Computed values

| Formula | Symmetry | System | Functional | Remark | Result |
|---|---|---|---|---|---|
| clean TiN(100) | - | WF6 adsorbed on a full inhibitor layer of acetylacetone (enol) (bound by Hacac → C5H7O2* + ½ H2; 3.4 per nm²), 10 Pa gas pressure, 1.78 nm² cell | transition-state theory on rev-vdW-DF2//r²SCAN+rVV10 | not checked against measurements; each molecule is taken to wait as the bound ion; its electronic state is in doubt; the adsorbed precursor is ionized, so this holds only at about one per cell; with estimated vibrations | log10 θ_mol,eq (fractional, non-reactive) at 400 °C -4.8 |
| HF-induced Si–H bond breaking in the silicon model cluster Si(SiH3)F2–H in water | - | extra explicit waters: 3, etchant: 1 M, mechanism: associative | ωB97M-V/C-PCM//B3LYP-D4 | this method missed its lab check | G(reactant complex) − G(separated reactants) at 25 °C 20.7 kJ mol⁻¹; relative Gibbs energy of TS1 (Si-F bond forming and H transfer, 25 °C, separated reactants taken as zero) 28.4 kJ mol⁻¹; Gibbs free energy of the intermediate (adduct) relative to the separated reactants at 25 °C 26.5 kJ mol⁻¹; G(TS2) − G(separated reactants) for the Si–H bond-breaking and H-transfer step at 25 °C 57.8 kJ mol⁻¹; relative Gibbs energy of the post-reaction complex (25 °C, separated reactants as zero) -64.7 kJ mol⁻¹ |
| amorphous InGaZnO4 | - | In atom (bonded to 6 O; 3.73 Å from the defect) at interstitial H (charge +1; as a hydroxyl; nearest metals In at 2.6 Å, In at 2.6 Å, In at 2.8 Å, Ga at 3.3 Å and In at 3.3 Å) | HSE06 on r²SCAN geometries | such values missed their lab check, which had only other elements; a learned potential made the glass | ¹¹⁵In NQCC (C_Q) 71 MHz |
| the reaction SiH3OC(CH3)(CHC(CH3)(O))* → SiH2OC(CH3)(CHC(CH3)(O))* + H* on Pt(111) | - | - | rev-vdW-DF2 | this method missed its lab check; it probably has a faster way to split; the saddle is mainly another motion than the bond's breaking | ETS − E(gas-phase reactant) -1.20 eV |
| wurtzite GaN | P63mc | F on N's site, charge 0, atom: F with 3 Ga at 1.92 to 2.26 Å, part of the defect | HSE06 ΔSCF on r²SCAN geometries | such values missed their lab check, which had only other elements | F 1s core-level binding energy shift relative to substitutional F on the N site in charge state +2 -1.89 eV |
| Rb3Au7 | No. 65 | DFT-r2SCAN optimised structure, a0 < c0 < b0 | r²SCAN + Boltzmann transport with a constant mean free path | not checked against measurements | transverse ordinary magnetoresistance Δρ/ρ0 (three-axis mean, B × mean free path = 100 T·nm) 2.3 %; transverse ordinary magnetoresistance Δρ/ρ0 (three-axis mean, B × mean free path = 1000 T·nm) 61 %; orbital LMR at B × MFP = 100 T nm (mean of three axes) 0.86 %; orbital LMR at B × MFP = 1000 T nm (mean of three axes) 17 % |
| a-In-Ga-O (cation ratio In:Ga = 1:1) | - | O atom (bonded to 1 In and 2 Ga; 3.51 Å from the defect) at an O vacancy (charge 0; the missing O was bonded to 3 In and 1 Ga; nearest metals Ga at 1.8 Å, In at 1.8 Å, In at 2.2 Å, In at 2.5 Å and Ga at 3.3 Å) | HSE06 on r²SCAN geometries | such values missed their lab check; a learned potential made the glass | ¹⁷O quadrupole coupling constant (C_Q) 5.82 MHz |
| As_2O≡Ga• defect near the interface of Al2O3 on cation-ended In0.5Ga0.5As(001) | - | 0.5 Å into the In0.5Ga0.5As from interface 2, the lower cation-terminated (001) face of In0.5Ga0.5As against Al2O3, total charge 0, reaction: Ga-H + H′2 → Ga-H′ + HH′ | HISS | one path at one site in one model; the reactants have a lower arrangement; not checked against measurements | EIS − [E(neutral passivated site) + E(H2, gas)] 0.85 eV |
| the gas-phase dissociative electron attachment e⁻ + Te(vinyl)Cl → TeCl + C2H3⁻ | - | - | B2GP-PLYP-D3(BJ)//ωB97X-D3(BJ) | not checked against measurements | thermodynamic threshold (T = 0 K) 2.01 eV |
| amorphous In-Ga oxide (In:Ga = 1:5) | - | O atom (bonded to 3 Ga; 3.36 Å from the defect) at an O vacancy (charge 0; the missing O was bonded to 3 Ga; nearest metals Ga at 1.4 Å, Ga at 1.5 Å, Ga at 2.3 Å, Ga at 2.7 Å and Ga at 3.4 Å) | r2SCAN | not checked against measurements; a learned potential made the glass; includes a lasting rearrangement of the glass; with the core hole its sign may differ | initial-state oxygen 1s core-electron binding energy minus its mean value in the film without defects -0.03 eV; initial-state contribution to the O 1s binding energy shift, referenced to the same atom with no defect present -0.12 eV |
| anatase TiO2 supercell of 8 formula units with 1 Al substituting for Ti and 1 Cl for O | - | space group P1, lowest-energy configuration sampled, fully relaxed at zero pressure, a ≤ b in the parent anatase frame, single domain, strain held fixed, 0 K | PBEsol | the same calculation in r2SCAN+rVV10 missed its lab check; the cell is polar, so this may be a frozen ferroelectric's response | avg. static dielectric constant κ 44.8; static dielectric constant along a 42.2; static relative permittivity along the b axis 61.3; total (ionic + electronic) dielectric constant in the c direction 31.0 |
| tetragonal ZrO2 (P42/nmc) whose O sites are 1.56% vacant, uncompensated | - | coherent with the polar phase's (111) plane at 0% biaxial strain, in its own energetically preferred orientation, Zr32O63 simulation cell | r2SCAN | not checked against measurements | shortest pseudocubic lattice parameter 5.090 Å; length of the middle pseudocubic axis 5.091 Å; max(apc, bpc, cpc) 5.229 Å |
| gas-phase dissociation InMe2(OtBu) → InMe2 + OtBu | - | - | B2GP-PLYP-D3(BJ)//ωB97X-D3(BJ) | not checked against measurements | dissociation energy at 0 K 3.55 eV |
| single Ta atom on suspended single-layer 1T-PtS2 with one V_S in the top face | - | - | r²SCAN+rVV10 | this method missed its lab check; may not be converged | ETS − E_free atom for penetration through the sheet -4.41 eV; transition-state energy of through-layer migration, bulk tantalum as reference 3.89 eV |
| the reaction Mo(CH3C(CH2)(CH3)N)* → Mo* + CH3C(CH2)(CH3)N* on Mo(110) | - | - | harmonic transition-state theory on r²SCAN+rVV10//rev-vdW-DF2 | the same calculation in rev-vdW-DF2 missed its lab check on barriers; an earlier saddle may be higher | log10 of the forward rate constant in s⁻¹ at 200 °C 8.8; log10 of the forward rate constant in s⁻¹ at 300 °C 9.5; log10 of the forward rate constant in s⁻¹ at 400 °C 10.0; log10 of the site-normalized backward rate constant in s⁻¹ at unit coverages, 300 °C 8.1 |
| β-Ga2O3 | C2/m | Te on O's site, on the O site with 3 Ga neighbours at a mean 1.91 Å, net spin 1 μB at charge +1 and 0 μB at charge 0 | HISS + one-dimensional multiphonon theory with HSE06 coupling | one charge is never the lowest (negative U); other routes probably dominate; depends on where the coupling is taken; such values missed their lab check badly, and real capture can be far faster | direct MPE electron capture cross section at 300 K (initial charge +1) 3.6e-21 cm² |